Calculated properties

Within DFT-r2SCAN, P migration by the interstitial mechanism in TiN (space group Fm-3m) (at rest P takes a site of N and pushes that atom out, at the highest saddle for diffusion in three dimensions, P next to 2 N and 2 Ti) is found to have a lower local-mode energy ħω_⊥ of phosphorus transverse to the path (frozen host) of 35 meV and a higher vibrational energy ħω of P perpendicular to the migration path (host atoms fixed) of 88 meV.

P interstitial migration in orthorhombic RhSi (space group Pnma) (stable configuration: substitutional P plus the Si it ejects, evaluated at the highest-energy saddle for three-dimensional diffusion, 4 Si and 6 Rh around P, host Si shifted out of lattice positions) was studied in DFT-r2SCAN, where its P vibrational energy ħω (lowest of three modes, frozen host lattice) equals 34 meV, its ħω_2 of P in the frozen host (ω1 ≤ ω2 ≤ ω3) equals 42 meV and its highest of the three localised-mode energies of phosphorus (frozen host) equals 54 meV.

P trapped at a vacancy of Ni in Ni2Si (space group Pnma) (the lowest of the inequivalent Ni sites, P next to 8 Ni, one Si atom moved from its own site to a site of Ni) was studied in DFT-r2SCAN, where its P vibrational energy ħω (lowest of three modes, frozen host lattice) equals 33 meV, its ħω_2 of P in the frozen host (ω1 ≤ ω2 ≤ ω3) equals 44 meV and its highest of the three localised-mode energies of phosphorus (frozen host) equals 48 meV.

P interstitial migration in tetragonal TiAlN2 (space group I41/amd) (ground state P on an N site with that N atom ejected, highest saddle for diffusion in the (001) plane, P coordinated by 2 N and 1 Al, host Al relaxed off lattice sites) was studied in DFT-r2SCAN, where its lower local-mode energy ħω_⊥ of phosphorus transverse to the path (frozen host) equals 59 meV and its higher vibrational energy ħω of P perpendicular to the migration path (host atoms fixed) equals 75 meV.

The bound P–vacancy pair, with the vacancy on the Nb site, in hexagonal NbSi2 (space group P6222) (P environment: 4 Nb + 9 Si, off-lattice host Si) was studied in DFT-r2SCAN, where its P vibrational energy ħω (lowest of three modes, frozen host lattice) equals 28 meV, its ħω_2 of P in the frozen host (ω1 ≤ ω2 ≤ ω3) equals 29 meV and its highest of the three localised-mode energies of phosphorus (frozen host) equals 36 meV.